{"formula": "a-InGaZnO4 model prepared by cooling at 270 K/ps", "case": "O atom (bonded to 3 In; 2.79 Å from the defect) at an O vacancy holding two H (charge +2; as one H on metal and a hydroxyl; the missing O was bonded to 2 In, 1 Ga and 1 Zn; nearest metals Ga at 1.7 Å, Zn at 2.2 Å, In at 2.3 Å, In at 2.3 Å and In at 3.7 Å)", "xc": "LAK on r2SCAN geometries", "remark": "such values missed their lab check; a learned potential made the glass", "¹⁷O quadrupolar coupling constant C_Q [MHz]": -3.79}